DFT results

## 9R-ZnS (space group R3m)
WC results
harmonic mean of the directional hole effective masses: 0.401 m_0
arithmetic mean of the Voigt and Reuss shear moduli: 29.06 GPa
polycrystalline Young's modulus (Hill): 76.77 GPa
C11: 113.3 GPa
C12: 53.34 GPa
experimental value: ZnS (F-43m): Young's modulus 74.5 GPa (Cleartran grade); ZnS (phase not stated): hole mass 0.59 m_e, shear modulus 31 GPa (polycrystal, 298 K)

## NbPt2S4Se2 (space group C2/m), at 1.5 GPa
rev-vdW-DF2 results
cell volume per atom: 19.5 A^3/atom

## CO2 (space group Pnma)
HSE06+D3 results
calculated E_g^dir: 8.437 eV
harmonic mean of the directional hole effective masses: 3.961 m_0

## La3AsS3 (space group P2_1/m), uniaxial strain ∥ [001]: -0.8%
TASK results
calculated band gap: 1.15 eV

## Sn2ZrSeTe5 (space group P3m1)
HSE06+D3(BJ) results
calculated band gap: 0.00 eV

## Hf2WS2Se4 (space group Cm)
DFT (LDA) results
remark: doubtful: it includes the strain energy of another functional's geometry
formation energy: -1.06 eV atom⁻¹

## Co3Ag2Cu (space group C2/m)
SevenNet-0 (machine-learned potential) results
remark: doubtful: it relaxed to a cell whose proportions differ from the given one's by over 8%
bulk elastic modulus: 135 GPa

## TiTaFeRh (space group F-43m)
DFT (r2SCAN) results
Debye temperature (elastic): 334.1 K